Calculated properties

According to r2SCAN with half a core hole, an O atom (of a hydroxyl; neighbours Zn at 2.12 Å (which has 4 O), In at 2.25 Å (5 O), In at 2.40 Å (6 O); H at 0.970 Å; 0.97 Å from the defect) at interstitial H (charge +1; as a hydroxyl; nearest metals In at 2.8 Å, Zn at 2.9 Å, In at 3.0 Å, Zn at 3.0 Å and In at 3.1 Å) in InGaZnO4 in a low-density amorphous state at 5.24 g/cm³ (remark: such values missed their lab check; a learned potential made the glass; includes a lasting rearrangement of the glass) has a shift of the onset of the O K-edge absorption (relative to the same atom without the defect) of 2.08 eV and a shift of the centroid of the O K-edge absorption (relative to the same atom without the defect) of 1.08 eV.